AlGaK2Te4 (C2)
functional: r2SCAN+rVV10
formation energy: -0.85 eV per atom

IrSc2H2 (I4/mmm)
functional: r2SCAN meta-GGA
formation energy: -0.88 eV per atom

SnAlBa (P3m1)
functional: r2SCAN meta-GGA
formation energy: -0.56 eV per atom

IrReSi2 (P21)
functional: r2SCAN meta-GGA
formation energy: -0.43 eV per atom

Zr3Nb5Se (Cmcm)
functional: r2SCAN meta-GGA
formation energy: -0.26 eV per atom

CuSrGe (P-6m2)
functional: r2SCAN meta-GGA
formation energy: -0.47 eV per atom

CeCl2F2 (I4/mmm)
functional: r2SCAN+rVV10
formation energy: -3.04 eV per atom

Al2Pt2Ge (P-3m1)
functional: r2SCAN meta-GGA
formation energy: -0.74 eV per atom

Zn2CuRh (I4/mmm)
functional: r2SCAN meta-GGA
formation energy: -0.32 eV per atom

NbOCl3 (P-421m)
functional: r2SCAN+D4
formation energy: -1.98 eV per atom
lab value: NbOCl3 (P42/mnm): formation enthalpy -879.5 kJ/mol, or -1.823 eV/atom (298 K)

strontium hydride iodide (SrHI) (Pnma)
functional: r2SCAN+rVV10
formation energy: -1.34 eV per atom

Y2KPS2 (P-3m1)
functional: r2SCAN meta-GGA
formation energy: -2.08 eV per atom